First-principles data

## dissociation of adsorbed NH3 into adsorbed NH2 and H on Mo(110) with 1.7 preadsorbed Cp ligands per nm², 1.75 nm² cell
r²SCAN+rVV10//rev-vdW-DF2 results
remark: the same calculation in rev-vdW-DF2 missed its lab check on clean surfaces' barriers; any barrier to entering the layer is left out
transition-state energy referenced to the vapor-phase reactant: -0.23 eV

## silicon nitride wet-etch step in which water, aided by H3PO4, cleaves the Si-N bond of the model cluster SiF3-NHSiH3 in aqueous solution, 3 further explicit waters, etchant at 1 mol/L, associative path
ωB97M-V/C-PCM//B3LYP-D4 results
remark: this method missed its lab check; ωB97M-V's Si-N barriers are far below those from measured etch rates
Gibbs free energy of activation ΔG‡ at 25 °C for the greatest climb from the reactants or any previously reached minimum: 53.2 kJ/mol
lg(k/s⁻¹) per bond from Eyring theory at 25 °C and c(etchant) = 1 mol/L: 3.5

## β-Si3N4(0001) surface bearing 6.0 NH2 and 6.0 NH per nm², with adsorbed TaCl5, coverage 0.67 per nm², intact
RPBE-D3//r²SCAN+rVV10 results
remark: not checked against measurements; a bond of the surface opens
adsorption energy (negative if bound): -1.53 eV

## tetragonal HfO2:Lu,Ta (P42/nmc, 6.25% Lu and 6.25% Ta relative to all cations), stress-free, one quasi-random Hf28Lu2Ta2O64 cell
PBEsol results
remark: the same calculation in r2SCAN+rVV10 missed its lab check; the tetragonal cell is distorted, and is tetragonal only on average; functionals disagree widely
mean static dielectric constant at fixed strain: 48.1
smallest eigenvalue of the static εr tensor at zero strain change: 21.2
intermediate principal component of the static permittivity tensor (clamped): 56.3
highest principal component of the static clamped-strain permittivity: 66.7

## an adlayer of CHC on Rh(111), 1.01 nm² cell
rev-vdW-DF2 results
remark: the surface itself rearranges
mean energy of formation per adsorbate from CH4(g) and H2(g) at 9.9 per nm²: 3.49 eV

## clean Ru(0001) surface, reaction Ru(EtCp)(dmpd) → C14H19Ru* + H* (by C-H scission; Ru(EtCp)(dmpd) = (2,4-dimethylpentadienyl)(ethylcyclopentadienyl)ruthenium) at a full inhibitor layer of 3-hexyne (bound by hexyne → C6H9* + ½ H2; 3.2 per nm²), 1.57 nm² cell, gas at 10 Pa
transition-state theory on rev-vdW-DF2//r²SCAN+rVV10 results
remark: not checked against measurements; a product has no bond to the surface, and might desorb; with estimated vibrations
log10 of the reverse rate constant in s⁻¹ at 250 °C: 3.5

## Ir(111) with a quarter monolayer of O adsorbed at fcc hollows in a (2×2) pattern, C atom (bonded to H, O and 2 C) of intact adsorbed iPrOH, coverage 0.98 per nm²
RPBE ΔSCF on r²SCAN+rVV10 geometries results
remark: not checked against measurements
core-level C 1s binding-energy shift (relative to C bonded to H, O and 2 C in gaseous iPrOH, after adding the adsorbate-free surface's work function): -0.57 eV

## orthorhombic titanium disilicide (Fddd), carbon interstitial (C_i), with a the shortest axis and c the longest
RPBE + defect scattering theory results
remark: not checked against measurements
direction-averaged residual resistivity per atomic percent in the dilute limit: 14.7 μΩ cm per at.%

## rutile stannic oxide (P42/mnm), vacancy–fluorine defect pair (v_Sn–F_O), charge -2, spin 1/2, about C1 symmetry, nucleus: Sn with 6 O at 2.03 to 2.07 Å, 3.95 Å from the atom with the most spin
PBEsol on HSE06 geometries results
remark: the isotropic part lacks core polarization
isotropic ¹¹⁹Sn hyperfine coupling constant A_iso: 33.0 MHz
anisotropic ¹¹⁹Sn hyperfine coupling constant b (A∥ = a + 2b): -0.35 MHz

## Mn impurity at the Σ5 (310)[001] symmetric tilt grain boundary in face-centered cubic Cu, one solute atom per 0.81 nm²
RPBE results
remark: the same calculation in r2SCAN missed its lab check
energy change on moving the solute from a substitutional site in bulk Cu to the most stable segregation site: -0.37 eV

## 4H-silicon carbide, missing carbon atom (v_C), on the quasi-cubic site of C, net spin 0 μB at charge +2 and 1 μB at charge +1
DD-r²SCAN results
remark: the carrier changes its orbital on the way; from an extrapolated curve; such barriers missed their lab check, and real ones can be far lower
electron capture barrier Eb (classical, CCD, initial charge state q = +2): 0.65 eV

## Ta(CH3)3Cl2 on N-terminated ε-TaN(10-11)
r²SCAN+rVV10//rev-vdW-DF2 results
remark: the same calculation in rev-vdW-DF2 missed its lab check; some starts fell apart, so it may be short-lived
adsorption energy E_ads (negative = bound): -3.80 eV
E_f (vs. Ta(s), CH4(g), HCl(g), H2(g)): -3.02 eV

## monoclinic IGZO (P2/m), fluorine–aluminum defect pair (F_i–Al_Zn), Ga and Zn ordered in rows, charge 0
r2SCAN results
atoms-in-molecules (AIM) charge of one oxygen atom 2.8 Å from the defect's center: -1.43 e
atoms-in-molecules (AIM) charge of one zinc atom 2.9 Å from the defect's center: 1.35 e
mean Bader charge on 3 O atoms at 3.2 Å from the defect centre: -1.30 e
atoms-in-molecules (AIM) charge of one oxygen atom 3.3 Å from the defect's center: -1.27 e
atoms-in-molecules (AIM) charge of one oxygen atom 3.4 Å from the defect's center: -1.30 e
atoms-in-molecules (AIM) charge of one gallium atom 3.5 Å from the defect's center: 1.92 e

## the reaction SiH4* + Br* → SiH3* + HBr* on Si-terminated NbSi2(10-12)
optB88-vdW//rev-vdW-DF2 results
remark: not checked against measurements
reaction energy E_rxn, non-interacting separate adsorbates: 1.13 eV

## reaction Ti(N(CH3)2)2* → Ti(CH3NCH2)(N(CH3)2)* + H* on Al-terminated γ-TiAl(110)
rev-vdW-DF2 results
remark: the barrier may be too low, as DFT didn't follow the whole path
d(C–H) at the transition state for the bond being cleaved: 1.59 angstrom
transition-state imaginary-mode wavenumber with immobile slab atoms, sign dropped: 956 cm-1
total net Bader charge of the adsorbed species in the TS geometry: -0.90 e
change in forward activation energy on including zero-point energy: -0.12 eV

## B3-type AlN:Hf with cation-site occupancies of 12.5% Hf and 4.17% compensating vacancies, stress-free, one quasi-random Al40Hf6N48 cell
HSE06 on r²SCAN+rVV10 geometries results
remark: not checked against measurements
valence band offset relative to the wurtzite phase (anion-aligned): 0.22 eV
ΔEc relative to wurtzite (anion-aligned): -0.92 eV

## tetragonal molybdenum disilicide (I4/mmm), aluminum at the silicon position (Al_Si)
RPBE + defect scattering theory results
remark: not checked against measurements; only the initial slope, as a whole at.% may add far less; may not be converged with the cell's size
direction-averaged residual resistivity per atomic percent in the dilute limit: 11.4 μΩ cm per at.%

## cation–anion codoped Pca2₁ ZrO2 (Al on 6.25% of cation sites, F on 3.12% of anion sites), stress-free, one quasi-random Zr30Al2O62F2 cell
r²SCAN+rVV10 results
effective coordination number (ECN) of Al: 5.0
mean bond distance of Al to its bonded neighbours: 1.903 angstrom
effective coordination number (ECN) of Zr: 6.6
mean bond distance of Zr to its bonded neighbours: 2.137 angstrom
effective coordination number (ECN) of O: 3.3
mean bond distance of O to its bonded neighbours: 2.120 angstrom

## SiCl4 adsorbed on bare InP(110), coverage 0.68 per nm², reacted: split into SiCl3 (on P) and Cl (on In), 1 Si-Cl bond opened
RPBE-D3//r²SCAN+rVV10 results
remark: the same calculation in r2SCAN+rVV10 missed its lab check; other products may be lower
reactive adsorption energy E_ads vs. gas-phase adsorbate (more negative = stronger binding): -1.34 eV

## Si(100)-(2×1), with one OH and one H on each dimer, and every OH on the same side of the row, C atom (in CHF2; bonded to H and 2 F, and to O of the surface) of reacted CF2 (turned into CHF2 (with H from the slab, on O)), coverage 0.85 per nm²
HSE06 ΔSCF on r²SCAN+rVV10 geometries results
remark: not checked against measurements; other products may be lower; less sure, as electrons probably drifted into a level that the hole pulls down
C 1s XPS peak shift in binding energy, referenced to C with 2 bonded F neighbours in CF2 vapour: -3.00 eV

## IrSi (Pnma), free-standing 1.11 nm thick (100) film, 12 atomic layers, both faces Si-terminated and cut 1.00 Å above the next Ir layer, 300 K, current along [001]
r2SCAN results
remark: not checked against measurements
width-normalised Sharvin conductance GSh/W: 7.06 G₀/nm
ballistic electrical conductance divided by cross-section area: 0.493 ×10¹⁵ S/m²
ballistic G/A as a fraction of the bulk value: 1.55
conductivity relative to bulk at the same constant relaxation time: 1.49

## polar orthorhombic (Pca21) HfO2 with Al on 6.25% of the cation sites and Ta on 6.25% of the cation sites, stress-free, one quasi-random Hf28Al2Ta2O64 cell
LDA results
remark: not checked against measurements
K_VRH: 224 GPa
shear modulus G (VRH): 113 GPa

## a-InZnO (In:Zn = 5:1), O atom (bonded to 3 In and 1 Zn; 3.82 Å from the defect) at interstitial H (charge -1; as a hydroxyl; nearest metals Zn at 2.4 Å, Zn at 2.5 Å, In at 2.7 Å, In at 2.7 Å and In at 3.5 Å)
r2SCAN results
remark: such values missed their lab check; a learned potential made the glass; it may ionize in a larger cell; metals trap two of the electrons, and in HSE06 such forms are almost never as stable as charge +1; includes a lasting rearrangement of the glass
¹⁷O quadrupolar coupling constant C_Q: 3.01 MHz
asymmetry ηQ of the quadrupole coupling tensor: 0.41

## polar Pca2₁ phase of HfO2 with 3.12 cat.% Sr and compensating vacancies on 1.56% of O sites, (111) film at -3% biaxial strain, one quasi-random Hf31SrO63 cell, single domain, axis 1 the long one and 3 along the polarization as counted from fluorite
r2SCAN results
remark: not checked against measurements
effective d33 of a film clamped by its substrate, along the film normal: -4.69 pm/V

## α-cristobalite SiO2(101) with a surface F concentration of 4.9 × 10¹⁴ atoms/cm², etch step (*O)SiF3 + CF2(g) → SiF3-CF2-*O (CF2 inserting into the Si-O back bond; once the site has reacted with 2 HF), 1.63 nm² cell
HSE06-D3(BJ)//r²SCAN+rVV10 results
remark: not checked against measurements
pre-reaction adsorption energy (negative = favorable): -0.44 eV
relative energy of the product (separated reactants = 0): -0.96 eV

## tungstenite (tungsten disulphide) (P63/mmc), cerium at the tungsten position (Ce_W)
HSE06 results
remark: not converged with the cell's size; less sure for a partly filled d or f shell; a lower state may be missing; not checked against measurements
acceptor ionization energy (0/−): 0.20 eV
(0/−) acceptor level below the conduction band: 1.39 eV

## rutile TiO2 supercell (8 formula units) containing 2 interstitial H plus 1 Sr substituting for Ti, lowest arrangement found, stress-free, space group Cm, the ideal rutile cell's axes a ≤ b, single domain at 0 K and fixed strain
PBEsol results
remark: the same calculation in r2SCAN+rVV10 missed its lab check; the rutile cell is partly reconstructed; functionals disagree on how polar it is; undoped rutile TiO2 comes out much too soft
smallest principal component of the static permittivity tensor: 15.4
middle principal value of the diagonalised static permittivity tensor: 36.3
highest principal value of the static permittivity tensor: 66.8

## α-phase Al2O3(0001) surface after hydroxylation, with an areal density of bridging OH of 15.3 nm⁻², reaction O-H* + O-SiH2I* → (O)2SiH2* + HI (later ligand exchange; following O-H* + SiH2I2 → O-SiH2I* + HI; the grafted Si is bonded to one O of the surface), 1.37 nm² cell
HSE06-D3(BJ)//r²SCAN+rVV10 results
remark: r2SCAN+rVV10 missed its lab check on barriers; a lower path may exist; other bonds change too; the products lie above the transition state; the saddle covers only part of the step
overall energy barrier including desorption (largest rise from any state to a later one): 1.15 eV

## CH3CH2CH2CH2 adsorbed on Co/Si-terminated CoSi2(110)
optB88-vdW//rev-vdW-DF2 results
remark: the same calculation in rev-vdW-DF2 missed its lab check
formation energy referenced to gas-phase CH4 and H2: 1.71 eV

## amorphous In-Zn oxide (In:Zn = 1:5), Zn atom (bonded to 4 O; 3.07 Å from the defect) at an O vacancy holding two H (charge 0; as two H on metals; the missing O was bonded to 1 In and 3 Zn; nearest metals Zn at 2.0 Å, Zn at 2.1 Å, In at 2.4 Å, Zn at 2.6 Å and Zn at 2.6 Å)
HSE06 on r²SCAN geometries results
remark: such values missed their lab check; a learned potential made the glass
⁶⁷Zn NQCC (C_Q): 20.6 MHz

## SiMe3(NHSiMe3) adsorbed on hydroxylated monoclinic ZrO2(-111), with 4.5 bridging OH per nm², coverage 0.75 per nm², intact
HSE06-D3//r²SCAN+rVV10 results
remark: not checked against measurements; a bond of the surface opens
adsorption energy (negative if bound): -1.42 eV

## amorphous SiOC (9 at.% C, no H, modeled as Si42C10O64), reaction Si-C + H2 → Si-H + H-C of one molecule with one Si-C bond, at one 1.89 Å bond picked as typical, with the attacked Si bonded to 3 O and 1 C, and the leaving C to 4 Si at angles of 107°, 114° and 117° to the bond, with the molecule beside it, before it reacts
r²SCAN+rVV10 results
remark: the glass is a bond-switching model
q_Bader(attacked Si): 3.14 e
atoms-in-molecules (AIM) net charge of the leaving carbon: -2.74 e
q_Bader(attacking H of the molecule): -0.01 e
transferred-H Bader charge: 0.02 e